Computed values

am-HfO<sub>2</sub> with 6.7 F per nm² of surface, reaction Hf* + pyridine(g) → Hf(py)* (py = pyridine) at a top Hf atom (originally bonded to 5 F and 1 O), simulation cell with a 1.19 nm² cross-section parallel to the surface by ωB97M-V//r2SCAN+rVV10 (remark: not checked against measurements; a state may be metastable; one patch of a glass that a learned potential made; the surface is metastable, as it has a lower form) → ligand uptake energy (negative = exothermic) -1.39 eV
bixbyite In2O3 (space group Ia-3), Na on In's site, in its lowest form at each charge by DD-r2SCAN (remark: not checked against measurements) → minimum principal component of the elastic dipole tensor for q = 0 (positive = expansive) -4.3 eV, median of the three elastic dipole tensor eigenvalues for the defect with charge 0 (positive when the crystal tends to expand) 3.1 eV, highest principal component of the elastic dipole tensor, P<sub>max</sub> (charge state 0, positive for expansion of the host) 8.9 eV